Computed values

Zn4TeSe3 (space group R3m) by perturbation theory (r²SCAN) → ion-clamped dielectric constant passed to AMSET 6.8